Computed values

| Compound | Symmetry | System | Method | Remark | Oxygen-17 hyperfine interaction tensor eigenvalue closest to zero [MHz] | Principal component of A(¹⁷O) with the second-largest magnitude [MHz] | Principal component of A(¹⁷O) with the largest absolute value [MHz] | Core contribution to the ¹⁷O Fermi contact term [MHz] |
|---|---|---|---|---|---|---|---|---|
| alpha-quartz SiO2 | P3221 | Ge on Si's site next to interstitial F, charge 0, spin 1/2, about C1 symmetry, nucleus: O with 2 Si at 1.61 Å, 2.75 Å from the atom with the most spin | HSE06 | HSE06, which gave the structure, may spread the hole too far | -3.39 | -3.46 | -11.7 | 1.93 |
| monoclinic HfO2 | No. 14 | Y-vacancy pair (YHf–VO), charge 0, spin 1/2, on the O site with 3 Hf at a mean 2.08 Å, about C1 symmetry, nucleus: O with 3 Hf at 2.04 to 2.18 Å, 3.73 Å from the atom with the most spin | HSE06 | - | -6.97 | -7.40 | -11.9 | 0.85 |
| α-Al2O3 | R-3c | N on O's site next to N on O's site, charge +2, spin 1, about C1 symmetry, nucleus: O with 4 Al at 1.85 to 2.01 Å, 3.24 Å from the atom with the most spin | HSE06 | - | -3.01 | -3.09 | -10.5 | 1.78 |